First-principles data

Within DFT-r2SCAN, hexagonal delafossite CuScO₂ is found to have an energy of formation of -2.60 eV per atom. Within DFT-HSE06, GaIn₂P₂Sb (Cm) (remark: doubtful: it includes the strain energy of another functional's geometry) is found to have an energy of formation of -0.29 eV per atom. TiSi₃C₄ (P4̄m2) was studied in PET-MAD-S 1.6 (machine-learned potential), where its energy of formation equals -0.27 eV per atom. Ga₇As₃Sb₄ (R3m) was studied in PET-MAD-S 1.6+D3(BJ) (machine-learned potential), where its energy of formation equals -0.28 eV per atom. Within r2SCAN+rVV10, AlNi₄ZnP (P4/mmm) is found to have an energy of formation of -0.44 eV per atom. HgCd₂MgSeTe₃ (Cm) was studied in DFT-r2SCAN, where its energy of formation equals -0.62 eV per atom. AgBa₂Sb (R3m) was studied in TPSS (remark: doubtful: it includes the strain energy of another functional's geometry), where its energy of formation equals -0.58 eV per atom. Cd₂Hg₂S₃Te (R3m) was studied in DFT-PBEsol, where its energy of formation equals -0.37 eV per atom. Within MACE-MPA-0 (machine-learned potential), Sn₂Hf (Cmcm) is found to have an energy of formation of -0.25 eV per atom. Within MACE-MPA-0 (machine-learned potential), CaSb₂SnO₆ (R3) is found to have an energy of formation of -1.88 eV per atom. Within MS-PBEl, Ag2CdSiSe4 (Pmn21) (remark: doubtful: it includes the strain energy of another functional's geometry) is found to have an energy of formation of -0.32 eV per atom. HgCs₂Se (Fm3̄m) was studied in WC, where its energy of formation equals -0.76 eV per atom. Within PET-MAD-S 1.6 (machine-learned potential), CdNaP (F4̄3m) is found to have an energy of formation of -0.43 eV per atom. Within DFT-PBEsol, La2YTl3S3TeSe2 (P1) is found to have an energy of formation of -1.39 eV per atom. TlRb₂NaI₆ (R3̄) was studied in r2SCAN+rVV10, where its energy of formation equals -1.33 eV per atom. Within DFT-HSE06, Mo₂TaNb₂ (I4/mmm) (remark: doubtful: it includes the strain energy of another functional's geometry) is found to have an energy of formation of -0.07 eV per atom.